Calculated properties

compound & symmetry & method & result \\
\hline
Mn2O(PO4) & Pnma, orthorhombic & HSE06 & calculated smallest direct gap 2.08 eV \\
Y4AgAl & P4/mmm, tetragonal & r2SCAN & Y 4d PDOS at EF (states/eV/Y atom) 0.69; Ag 4d PDOS at EF (states/eV/Ag atom) 0.054; Al 3p PDOS at EF (states/eV/Al atom) 0.27 \\
Zr2AuB2 & Cmmm, orthorhombic & r2SCAN & calculated electronic band gap Eg with SOC included 0.00 eV \\
quasi-skutterudite Ca3Ir4Sn13 & - & r2SCAN & Fermi-level density of states 0.49 per eV per atom \\
Mg5Ag5Zn2 & R-3m, rhombohedral & r2SCAN & absorption cross section per unit volume of a small sphere in water from 400 to 700 nm 15 μm²/μm³; absorption cross section per unit volume of a small sphere in water from 700 to 1350 nm 2.0 μm²/μm³ \\
FrIn(SeO4)2 & P-3, trigonal & r2SCAN & mean net atomic charge of Fr from Bader analysis 0.94 e; mean net atomic charge of In from Bader analysis 2.13 e; mean net atomic charge of Se from Bader analysis 3.00 e; mean net atomic charge of O from Bader analysis -1.13 e \\
Ag8Zn3Al2 & C2/m & r2SCAN & absorption cross section per unit volume of a small sphere in water from 400 to 700 nm 17 μm²/μm³; absorption cross section per unit volume of a small sphere in water from 700 to 1350 nm 3.2 μm²/μm³ \\
BaScPd2 & P4/mmm, tetragonal & r2SCAN & R(450 nm) 42 %; R(550 nm) 52 %; R(633 nm) 59 %; R(650 nm) 59 % \\
Ca2Au2Al3 & C2/m, monoclinic & r2SCAN & elastic modulus c46 -1.5 GPa \\
C7H14O6 & C2, monoclinic & r2SCAN+rVV10 & closest H–O contact distance 0.98 Å; closest C–H contact distance 1.09 Å; closest C–O contact distance 1.41 Å \\
Tm3Ir3Ga8 & Immm, orthorhombic & r2SCAN & V/N 17.5 Å^3/atom \\
ZrTi3N4 & Pm-3m, cubic & r2SCAN & mean net atomic charge of Zr from Bader analysis 2.13 e; mean net atomic charge of Ti from Bader analysis 1.80 e; mean net atomic charge of N from Bader analysis -1.88 e \\
SrCaAuZn & Amm2, orthorhombic & r2SCAN & ΔEf -0.53 eV atom⁻¹ \\
L12 Cu3Ag & Pm-3m, cubic & r2SCAN & elastic modulus c11 172 GPa; elastic modulus c12 128 GPa; elastic modulus c44 69.2 GPa \\
Tl(H2S)(SH) & P-1, triclinic & r2SCAN+rVV10 & hydrostatic pressure coefficient of the energy gap -172 meV/GPa; calculated derivative of the band gap with respect to ln V 1.69 eV; calculated logarithmic volume derivative of the minimum direct bandgap 1.79 eV; bulk modulus 9.9 GPa \\
La4ScTe5 & I4/mmm, tetragonal & r2SCAN+rVV10 & number of 5d electrons per lanthanum atom in filled states 2.3; number of 4f electrons per lanthanum atom in filled states 0.2; DOS-weighted average of E − EF over occupied La 4f states -2.00 eV; number of 3d electrons per scandium atom in filled states 1.8; DOS-weighted average of E − EF over occupied Sc 3d states -2.44 eV; number of 5s electrons per tellurium atom in filled states 1.6 \\
ThCo3 & R-3m, rhombohedral & r2SCAN & magnetization M 0.00 μ_B/atom \\
YScAuIn & F-43m, cubic & HSE06 & calculated energy gap 0.00 eV \\
Sr4Pd3Bi8 & P-4m2 & r2SCAN+rVV10 & mean net atomic charge of Sr from Bader analysis 1.37 e; mean net atomic charge of Pd from Bader analysis -0.67 e; mean net atomic charge of Bi from Bader analysis -0.43 e \\
ScMgZn4 & P6/mmm, hexagonal & r2SCAN & imaginary part of the interband dielectric function at 0.5 eV 49; imaginary part of the interband dielectric function at 0.75 eV 23; imaginary part of the interband dielectric function at 1 eV 16; imaginary part of the interband dielectric function at 1.25 eV 17; imaginary part of the interband dielectric function at 1.5 eV 16; imaginary part of the interband dielectric function at 2 eV 17 \\
Na2CdNiF6 & P21/c & r2SCAN+U & energy separation to the next valence band of the same spin 0.06 eV \\
BiCrGeO5 & P-1 & r2SCAN+U & elastic modulus c44 59.4 GPa; elastic modulus c55 74.0 GPa; elastic modulus c66 79.4 GPa; elastic modulus c14 -11.9 GPa; elastic modulus c15 26.9 GPa; elastic modulus c16 -25.1 GPa \\
LaAu4Zn6 & P-6m2, hexagonal & r2SCAN & V/N 18.0 Å^3/atom \\
CaAg2SnS4 & I222, orthorhombic & r2SCAN & hull distance 53 meV/atom; cohesive energy of the solid 3.67 eV atom⁻¹; mass density 4.40 g/cm3; ΔHf (incl. SOC) -0.801 eV atom⁻¹ \\